Simulation summary

| compound | space group | case | functional | remark | result |
|---|---|---|---|---|---|
| (101̄1) RhPt₄ surface | R3̄m, no. 166 | 9.5 Å film | r2SCAN+SOC | - | D(E) averaged from about 0.2 eV below to about 0.2 eV above E_F 1.608 states/eV per atom |
| CoNi4 | R-3m | (10-11) surface, 8.5 Å film | PBEsol | - | D(E) averaged from about 0.2 eV below to about 0.2 eV above E_F 1.417 states/eV per atom; spin polarization ratio near the Fermi energy -76.18 %; maximum atom-resolved spin moment 1.820 μ_B |
| (100) TaFe₂Pt surface | I4̄m2, no. 119 | 5.6 Å film | HSE06 | - | D(E) averaged from about 0.2 eV below to about 0.2 eV above E_F 0.526 states/eV per atom; spin polarization ratio near the Fermi energy -23.49 %; maximum atom-resolved spin moment 3.294 μ_B |
| trinickel aluminide (Ni₃Al) | P6₃/mmc, no. 194 | (0001) facet, 8.1 Å film | r2SCAN | - | D(E) averaged from about 0.2 eV below to about 0.2 eV above E_F 0.867 states/eV per atom; spin polarization ratio near the Fermi energy -62.16 %; maximum atom-resolved spin moment 0.416 μ_B |
| (0001) Co₃Si₂ surface | P3̄m1, no. 164 | 9.3 Å film | PBEsol | - | D(E) averaged from about 0.2 eV below to about 0.2 eV above E_F 0.787 states/eV per atom |
| PtAuCuIn | I4̄m2, no. 119 | - | LDA | - | D(E) averaged from about 0.2 eV below to about 0.2 eV above E_F 0.320 states/eV per atom; average Fermi velocity 8.997 10⁵ m/s |
| Ti2Co2Pd | P4/mbm | (101) surface, 7.9 Å film | r2SCAN | - | D(E) averaged from about 0.2 eV below to about 0.2 eV above E_F 0.748 states/eV per atom |
| (0001) Pt₂Ag surface | P3̄m1, no. 164 | 14.0 Å film | r2SCAN+SOC | - | D(E) averaged from about 0.2 eV below to about 0.2 eV above E_F 0.826 states/eV per atom |
| ScZrRuFe | F-43m | (110) surface, 8.9 Å film | PBEsol | - | D(E) averaged from about 0.2 eV below to about 0.2 eV above E_F 1.102 states/eV per atom; spin polarization ratio near the Fermi energy -36.04 %; maximum atom-resolved spin moment 1.993 μ_B |
| NbMoSe₃Te | Pmn2₁, no. 31 | atomically thin sheet, 1 layer | HISS | - | D(E) averaged from about 0.2 eV below to about 0.2 eV above E_F 0.442 states/eV per atom |
| ScGeTe₄ | Cmc2₁, no. 36 | atomically thin sheet, 1 layer | rev-vdW-DF2 | - | D(E) averaged from about 0.2 eV below to about 0.2 eV above E_F 0.428 states/eV per atom |
| (010) B19′ TiPd surface | - | 11.3 Å film | MS-PBEl | - | D(E) averaged from about 0.2 eV below to about 0.2 eV above E_F 1.204 states/eV per atom |
| Ba₂Sr₂Zn | - | film with its surfaces parallel to the (001) planes, about 13 Å thick (on the ordered crystal's own axes), with Eu for the outermost Sr | HSE06 | - | D(E) averaged from about 0.2 eV below to about 0.2 eV above E_F 0.780 states/eV per atom; spin polarization ratio near the Fermi energy 29.40 %; maximum atom-resolved spin moment 7.338 μ_B |
| Sc2Au2Zn3 | - | (100) film, about 9 Å thick (on the ordered crystal's own axes), with Pt for the outermost Au | r2SCAN | - | D(E) averaged from about 0.2 eV below to about 0.2 eV above E_F 0.520 states/eV per atom |
| (0001) Au₂Sn₃ surface | P6₃/mmc, no. 194 | 19.7 Å film | HSE06 | doubtful | D(E) averaged from about 0.2 eV below to about 0.2 eV above E_F 0.345 states/eV per atom |
| MgLaIrSi₂ | I4̄m2, no. 119 | - | PBEsol | - | D(E) averaged from about 0.2 eV below to about 0.2 eV above E_F 0.456 states/eV per atom; isotropic shear modulus μ (Hill approximation) 69.28 GPa; VRH Young's modulus 174.7 GPa; elastic modulus C11 180.7 GPa; elastic modulus C12 89.92 GPa; elastic modulus C13 85.75 GPa |
| iron (Fe) | Fm3̄m, no. 225 | (001) facet, 3.4 Å film | vdW-DF-C09 | - | D(E) averaged from about 0.2 eV below to about 0.2 eV above E_F 0.865 states/eV per atom; spin polarization ratio near the Fermi energy -40.44 % |
| (001) ScNiP surface | Pnma, no. 62 | 3.5 Å film | PBEsol | - | D(E) averaged from about 0.2 eV below to about 0.2 eV above E_F 0.774 states/eV per atom |
| Ag₇Cu₂ | C2/m, no. 12 | - | r2SCAN | - | D(E) averaged from about 0.2 eV below to about 0.2 eV above E_F 0.258 states/eV per atom |
| La₂NiSn₄ | Amm2, no. 38 | - | r2SCAN+rVV10 | - | D(E) averaged from about 0.2 eV below to about 0.2 eV above E_F 0.437 states/eV per atom |
| Ca2Cu3O5 | Cmmm | (100) surface, 3.8 Å film | PBEsol | - | D(E) averaged from about 0.2 eV below to about 0.2 eV above E_F 0.564 states/eV per atom |
| BaSc₂S₃ | P3̄m1, no. 164 | - | vdW-DF3-opt2 | - | D(E) averaged from about 0.2 eV below to about 0.2 eV above E_F 0.481 states/eV per atom |
| (001) Ta₃Mo surface | P4/nmm, no. 129 | 13.0 Å film | PBEsol | - | D(E) averaged from about 0.2 eV below to about 0.2 eV above E_F 0.819 states/eV per atom |
| (101̄1) Sc₆TaO₁₂ surface | R3̄, no. 148 | 11.8 Å film | r2SCAN+rVV10 | - | D(E) averaged from about 0.2 eV below to about 0.2 eV above E_F 0.445 states/eV per atom |
| MoCoNi2 | - | (001) film, about 8 Å thick ({0001} on the underlying hexagonal axes), with Ir for the outermost Co | r2SCAN | - | D(E) averaged from about 0.2 eV below to about 0.2 eV above E_F 0.816 states/eV per atom |
| (112̄0) Sc₄Pd₂NiZn surface | R3̄m, no. 166 | 9.2 Å film | r2SCAN | - | D(E) averaged from about 0.2 eV below to about 0.2 eV above E_F 0.839 states/eV per atom |
| CaNi4Ge6 | I-42m | (001) surface, 8.7 Å film | r2SCAN | - | D(E) averaged from about 0.2 eV below to about 0.2 eV above E_F 0.410 states/eV per atom |
| Ni₂AuSn₂Sb₂ | R3̄m, no. 166 | - | LDA | - | D(E) averaged from about 0.2 eV below to about 0.2 eV above E_F 0.495 states/eV per atom |
| La₂PdGa₁₀ | - | film with its surfaces parallel to the (101) planes, about 13 Å thick (on the ordered crystal's own axes) | r2SCAN | - | D(E) averaged from about 0.2 eV below to about 0.2 eV above E_F 0.303 states/eV per atom |
| TiVS₃ | P2₁/m, no. 11 | - | BEEF-vdW | - | D(E) averaged from about 0.2 eV below to about 0.2 eV above E_F 0.608 states/eV per atom |
| (010) ordered Ta₀.₅Nb₀.₅W₃ surface | Imm2, no. 44 | 9.0 Å film | r2SCAN+SOC | - | D(E) averaged from about 0.2 eV below to about 0.2 eV above E_F 0.624 states/eV per atom |
| (100) SrPt₂ZnGe surface | I4̄m2, no. 119 | 8.7 Å film | PBEsol | doubtful | D(E) averaged from about 0.2 eV below to about 0.2 eV above E_F 0.443 states/eV per atom |